Calculated properties

At the HSE06 level, a substitutional Y impurity at the Mo site in molybdenite (MoS2) in P63/mmc, no. 194 (remark: further charges may be stable) shows a transition level above valence band (0/-1) of 0.14 eV and a transition level below conduction band (0/-1) of 1.32 eV. At the HSE06 level, interstitial He diffusion in rhombohedral LiTaO3 (neutral charge state) shows a migration barrier (in all three dimensions) of 1.09 eV. According to r2SCAN with HSE06 band edges, a substitutional N impurity at the O site in RbNa2BO3 in Pmmn, no. 59 (site 4f at 0.54 0.25 0.66, in the growth that favours it most) (remark: further charges may be stable) has a formation energy with Fermi level at valence band top (charge 0) of 1.41 eV and a formation energy with Fermi level at valence band top (charge -1) of 4.56 eV. According to HSE06, a vacancy on the Zn sublattice complexed with a vacancy on the Zn sublattice in ZnTe (remark: v_Zn–v_Zn can rearrange into a lower defect) has a binding energy (positive if they attract) (v_Zn(-1) + v_Zn(-1) → v_Zn–v_Zn(-2)) of 0.50 eV, a binding energy (positive if they attract) (v_Zn(-2) + v_Zn(-1) → v_Zn–v_Zn(-3)) of -0.18 eV and a binding energy (positive if they attract) (v_Zn(-2) + v_Zn(-2) → v_Zn–v_Zn(-4)) of -1.45 eV. At the r2SCAN with HSE06 band edges level, K on Ba's site in Ba(BF4)2 in C2/m (in the growth that favours it most) (remark: further charges may be stable) shows a formation energy with Fermi level in mid gap of -2.05 eV. At the r2SCAN+rVV10 with HSE06 band edges level, a substitutional Pb impurity at the Bi site in BiSb3Te6 in R-3m, no. 166 (in the growth that favours it most) shows a formation energy with Fermi level at valence band top (charge 0) of 0.14 eV and a formation energy with Fermi level at valence band top (charge -1) of 0.14 eV. According to r²SCAN, the (11-20) surface of Hf6CoGa2 in P-62m, no. 189 (top layer 2 Hf, then CoGa2) has a work function of 3.51 eV. At the HSE06 level, an interstitial H atom in M'-type LuTaO4 shows a transition level above valence band (+1/-1) of 4.19 eV and a transition level below conduction band (+1/-1) of 1.57 eV. According to r²SCAN, the (010) surface of Cu3Mo2O9 in P-1, no. 2 (top layer O, then O and Mo) has a theoretical gap at face of 0.89 eV. According to DD-RSH-CAM, a substitutional Li impurity at the Sr site in Sr3SiO in Pnma, no. 62 (site 8d at 0.22 0.03 0.72) has a transition level above valence band (0/-1) of 0.00 eV and a transition level below conduction band (0/-1) of 0.65 eV. At the r²SCAN level, the (100) surface of Tb2MgGe2 in P4/mbm (ending in half a plane of Mg over Ge) shows a work function of 3.86 eV. According to r²SCAN, the (1-10) surface of ZnAl2SeS3 in P1, no. 1 (top layer half a layer of AlSeS, then ZnAlS2, from the bulk band edges) has an ionization energy of 7.23 eV.